At the r²SCAN level, ZnO doped to 10^18.3 cm⁻³ with lithium and grown at 700 °C in 10^−0.5 bar of hydrogen with the anion chemical potential a fraction 0.9 of the way from the anion-poor to the anion-rich limit (remark: hydrogen from H2 or its compound with the anion, whichever gives it the lower chemical potential) shows an EF at 300 K of 0.164 eV, an acceptor level EA of 0.234 eV, a base-10 logarithm of the equilibrium solubility in cm⁻³ of 20.24 and a dopant supersaturation of -0.629 eV.